formula; method; remark; formation energy [eV/atom]
amorphous tantalum silicon yttrium titanium oxide (Ta0.4Si0.39Y0.12Ti0.09O2.14); DFT (r2SCAN); a learned potential made the glass; -3.047
a-S-Se-Ge (24.6 at.% Se and 18 at.% Ge, balance S); r2SCAN+D3; a learned potential made the glass; -0.104
a-Te-Ge-Se-Si (23 at.% Ge, 21.8 at.% Se and 13 at.% Si, balance Te); r2SCAN+D3; a learned potential made the glass; -0.074
amorphous silicon lanthanum tantalum aluminum oxide (Si0.48La0.27Ta0.2Al0.05O1.94); DFT (r2SCAN); a learned potential made the glass; -3.170
amorphous silicon yttrium lanthanum oxide (Si0.49Y0.37La0.14O1.745); DFT (r2SCAN); a learned potential made the glass; -3.382
amorphous La49Si39Al12 oxynitride with 31% N; DFT (r2SCAN); a learned potential made the glass; -2.736
a-As-Se-Ge (43 at.% Se and 9 at.% Ge, balance As); r2SCAN+D3; a learned potential made the glass; -0.021
a-Te-Se-Si-Sb (25.4 at.% Se, 18 at.% Si and 5 at.% Sb, balance Te); r2SCAN+D3; a learned potential made the glass; -0.095